amorphous InGaZnO4, O atom (bonded to 2 In and 1 Ga; 3.06 Å from the defect) at an O vacancy holding two H (charge +2; as one H on metal and a hydroxyl; the missing O was bonded to 2 In, 1 Ga and 1 Zn; nearest metals In at 2.0 Å, Zn at 2.1 Å, Ga at 2.3 Å, In at 2.8 Å and Zn at 3.2 Å) | LAK on r2SCAN geometries (remark: such values missed their lab check; a learned potential made the glass) | NQCC C_Q for ¹⁷O 3.98 MHz